First-principles data

| compound | space group | system | theory | remark | result |
|---|---|---|---|---|---|
| C₄H₁₂I₄N₂ | P1̄ | - | vdW-DF-cx | - | theoretical minimum direct band gap 1.786 eV |
| TaTi₂Se₆ | C2/m | (001) in-plane biaxial strain of -1.2% | BEEF-vdW | - | mean density of states in a window of roughly ±0.2 eV centred on E_F 0.469 states/eV per atom; strain energy per atom 1.312 meV/atom; avg. in-plane stress (+ = tension) -0.642 GPa |
| BeCdSe₂ | I4̄2d | - | r2SCAN | - | E_f -0.82 eV/atom |
| FeCoNi₂B₄ | Pm | - | MACE-MPA-0 (machine-learned potential) | without LO-TO splitting | highest Γ-point phonon frequency 719 1/cm |
| LiFeBr2I2 | C2 | - | HSE06 | - | mean distance between the lithium site and the 4 closest atoms 2.678 angstrom |
| CuSnZn2O4 | Pmm2 | - | WC | - | theoretical E_g 0.00 eV |
| Hf₃NbFe₄ | P4/mmm | - | PBEsol | without LO-TO splitting | highest Γ-point phonon frequency 250 1/cm |
| Au2SnP2 | P-3m1 | - | PBEsol | - | E_f 0.10 eV/atom |
| Ga₇N₂As₃Sb₂ | R3m | at 1 GPa | BEEF-vdW | - | mean density of states in a window of roughly ±0.4 eV centred on E_F 0.145 states/eV per atom |
| HfTiRu₃ | P4mm | - | r2SCAN | - | mean density of states in a window of roughly ±0.2 eV centred on E_F 1.039 states/eV per atom |
| YAuSnS₃ | Cmcm | (001) in-plane biaxial strain of -0.75% | HSE06 | - | theoretical E_g 1.29 eV |
| CoNiAgAl₃ | I4/mmm | I4/mmm atomic arrangement with 80% mixed pairs | r2SCAN | - | mean density of states in a window of roughly ±0.4 eV centred on E_F 0.479 states/eV per atom; energy difference ΔE with respect to the I4/mmm arrangement having 100% dissimilar-atom pairs -5.905 meV/atom |
| IrCuAl₆ | P6̄m2 | - | PET-OMat-S (machine-learned potential) | - | E_f -0.30 eV/atom |
| InAsS₃Se | P1 | in the unit cell of InPS₃Se | mTASK | - | theoretical minimum direct band gap 3.129 eV |
| Cs₂NbI₆ | Fm3̄m | - | PBEsol | - | average volume per atom 40.6 A^3/atom |
| CrSn₂TaO₈ | Immm | - | PBEsol | - | net magnetic moment μ 0.25 μ_B/atom |
| ordered Mo₀.₅W₀.₅S₁.₇₅Te₀.₂₅ | P3m1 | ε_[112̄0] = +1.6%, uniaxial | r2SCAN+D3(BJ) | doubtful: the gap is so narrow that the bands may be inverted | average electron effective mass 0.42 m0 |
| CaInF₆ | Fm3̄m | (001) in-plane biaxial strain of +3% | LDA+SOC | - | theoretical E_g 0.00 eV |
| UPd₂Si₂ | I4/mmm | (001) in-plane biaxial strain of +2.4% | LDA (VWN) | - | net magnetic moment μ 0.00 μ_B/atom |
| Co₂Pt₂NiAl₅ | Amm2 | - | PBEsol | - | a-axis lattice constant 2.941 angstrom; length of lattice vector b 4.153 angstrom; c-axis lattice parameter 20.77 angstrom; ρ 9.185 g/cm3; average nearest-neighbor distance ⟨d_NN⟩ 2.473 angstrom; shortest Pt–X distance (X in the first shell) 2.546 angstrom |
| CsTlSe | P4/nmm | - | SCAN | - | theoretical E_g 1.35 eV |
| SnPt3Te8 | C2/m | - | r2SCAN | - | theoretical E_g 0.00 eV |
| ScGaInBN₄ | Pm | - | PBEsol | - | theoretical E_g 1.33 eV |
| InMnGaCl₆ | P312 | in the ferromagnetic phase | r2SCANh | - | net magnetic moment μ 0.56 μ_B/atom |